OFR2 run on Lu₂Sc₂N₂O₃ (Cm, No. 8) (remark: doubtful: it includes the strain energy of another functional's geometry) finished: formation energy referenced to the C2/m phases of Lu₄N₂O₃ and Sc₄N₂O₃ = 11.84 meV atom⁻¹
HSE06 hybrid DFT run on LuSc₃N₂O₃ (Cm, No. 8) (remark: doubtful: it includes the strain energy of another functional's geometry) finished: formation energy referenced to the C2/m phases of Lu₄N₂O₃ and Sc₄N₂O₃ = 13.38 meV atom⁻¹